Simulation summary

compound & space group & case & functional & remark & result \\
\hline
SiCl4 adsorbed on the fluorinated m-HfO2(-111) surface with a surface F density of 18.3 nm⁻² & - & molecular adsorption, coverage 0.76 nm⁻² & rev-vdW-DF2//r2SCAN+rVV10 & not checked against measurements; the surface is metastable, as it has a lower form & ΔE_ads (negative means binding) -0.35 eV \\
BaGa2Pt2 & P2_1/c & relaxed using the r2SCAN functional, b the shortest axis and a the longest & r2SCAN + Boltzmann transport with a constant mean free path & not checked against measurements & transverse orbital magnetoresistance ratio averaged over three axes for field times mean free path of 100 T nm 3.0 %; transverse orbital magnetoresistance ratio averaged over three axes for field times mean free path of 1000 T nm 79 %; orbital magnetoresistance with field parallel to current (average of three axes, B times mean free path = 100 T nm) 1.4 %; orbital magnetoresistance with field parallel to current (average of three axes, B times mean free path = 1000 T nm) 27 % \\
AlH(CH3)2Cl* + TiCl3* -> Al(CH3)2Cl* + TiHCl3* on Al-terminated Al3Ti (110) & - & - & rev-vdW-DF2 & further bonds break past the saddle & Al-H separation at the saddle point for the dissociating bond 2.34 angstrom; H-Ti separation at the saddle point for the nascent bond 3.73 angstrom; imaginary frequency of the transition state (magnitude, rigid slab) 609 cm⁻¹; q_Bader(ads) at the TS -2.77 e; zero-point energy correction to the forward activation energy -0.03 eV \\
CH3OH adsorbed on Ir(211) precovered with 1.6 hfac per nm² & - & 1.82 nm² cell, hfac: hexafluoroacetylacetonate & rev-vdW-DF2 & this method missed its lab check on clean surfaces & binding energy to the surface (negative if bound) -1.35 eV \\